| Formula | Symmetry | Case | Method | Result |
|---|---|---|---|---|
| β-Ge3N4 | P63/m | +1.2% shear strain between [1-100] and [11-20] | r2SCAN meta-GGA | average nearest-neighbor distance ⟨dNN⟩ 1.834 Å; distance from germanium to the closest atom in its first coordination shell 1.831 Å; longest center-to-vertex distance in the Ge coordination polyhedron 1.846 Å |
| BrIK₄O | I4mm, #107 | - | r2SCAN meta-GGA | ε(0) 8 |
| CoNiRhTi | Pmmm, #47 | - | r2SCAN meta-GGA | density of states N(E) averaged over approximately EF ± 0.4 eV 0.588 states/eV per atom; degree of spin polarisation around EF -51.95 %; highest Γ-point phonon frequency of the simulation cell 272.6 cm⁻¹; largest atomic spin magnetic moment 1.686 μB; formation energy referenced to the P4/mmm phases of TiRhCo₂ and TiRhNi₂ -58.86 meV atom⁻¹ |
| BC₄CuN₄ | P-43m, #215 | uniaxial strain ε = -1.5% along [001] | MACE-MPA-0 (machine-learned potential) | mean atomic volume 15 Å³ per atom |